Calculated properties

According to DFT (r2SCAN), the PtSnO₄(110) surface (space group P2/c) has a surface energy γ of 1.4 J/m2. According to DFT (r2SCAN), the CoAl₅Te₃O₁₈(131) surface (space group Cmm2) (spin-unpolarized) has a surface energy γ of 1.6 J/m2. According to DFT (r2SCAN), the HfTa₈MoGa₂(151) surface (space group Cccm) has a surface energy γ of 2.4 J/m2. At the r2SCAN+U level, the CuRhO₂(101̄0) surface (space group P6₃/mmc) shows a surface energy γ of 1.2 J/m2. According to DFT (r2SCAN), the TaMo₈Fe(211) surface (space group P4/m) has a surface energy γ of 3.2 J/m2. According to r2SCAN+rVV10, the AgBiO₂(102) surface (space group Aem2) (remark: may be polar) has a surface energy γ of 0.9 J/m2. At the r2SCAN+rVV10 level, the Na₃SnCl₇(311̄) surface (space group Cm) shows a surface energy γ of 0.2 J/m2. According to DFT (r2SCAN), the Dy₅Ga₂Sn₉(105) surface (space group Immm) has a surface energy γ of 0.8 J/m2. At the r2SCAN+rVV10 level, the Ga₂Si₃Se₂(011̄1) surface (space group P3̄m1) (remark: may be polar) shows a surface energy γ of 1.2 J/m2. At the r2SCAN+rVV10 level, the CsW(O₂)F₅(101̄) surface (space group C2) (remark: perhaps lowered by a distortion) shows a surface energy γ of 0.2 J/m2. At the DFT (r2SCAN) level, the ZnGaAlSiAs₄(100) surface (space group I4̄) shows a surface energy γ of 1.0 J/m2. At the DFT (r2SCAN) level, the Rb₃Au₃Zn₄(101̄2) surface (space group P3̄m1) shows a surface energy γ of 0.5 J/m2. According to r2SCAN+rVV10, the PbTe₂(511) surface (space group Pa3̄) (remark: may be polar) has a surface energy γ of 0.3 J/m2. At the DFT (r2SCAN) level, the silver niobium oxide(110) surface (space group C2/m) shows a surface energy γ of 0.5 J/m2. According to DFT (r2SCAN), the (12-32) surface of Zr6Ti2Re (space group R-3) has a surface energy γ of 1.8 J/m2. At the r2SCAN+rVV10 level, the Sn₄O₃F₂(31̄2̄1) surface (space group R3) shows a surface energy γ of 0.2 J/m2. At the DFT (r2SCAN) level, the CoSc₂RhTe₂(001) surface (space group P4̄m2) (spin-unpolarized) shows a surface energy γ of 1.2 J/m2. At the DFT (PBEsol) level, the Y₂Au₆Cd(112) surface (space group I4/mmm) shows a surface energy γ of 1.0 J/m2. According to r2SCAN+rVV10, the SbOF₂(011̄) surface (space group P1̄) has a surface energy γ of 0.2 J/m2. According to DFT (PBEsol), the Y₄GaS₃(011̄8) surface (space group R3̄m) has a surface energy γ of 0.8 J/m2. At the DFT (r2SCAN) level, the hexagonal rhenium diboride(202̄1) surface shows a surface energy γ of 3.7 J/m2. According to DFT (r2SCAN), the BeGa₂O₄(101̄) surface (space group P2₁/m) has a surface energy γ of 0.8 J/m2. According to r2SCAN+rVV10, the CsRbK₂Pd₂P₄(013) surface (space group Amm2) (remark: may be polar) has a surface energy γ of 0.6 J/m2. At the r2SCAN+rVV10 level, the ScMgAl₂(101) surface (space group P4/mmm) shows a surface energy γ of 1.6 J/m2.